Computed values

silver lead tin oxide (Ag2PbSnO4) in No. 187 (at p = 3 GPa) was studied in DFT (PBEsol), where its theoretical band gap equals 0.0 eV.

V5Co in Cmmm (+1.5% biaxial strain in the (001) plane) was studied in v2-sregTM, where its theoretical band gap equals 0.0 eV.